Simulation summary

[r2SCAN+rVV10] SiAsSe3 (space group R-3), (0001) face, top layer 3 Se, then Si, from the bulk band edges: VBM depth below vacuum = 5.32 eV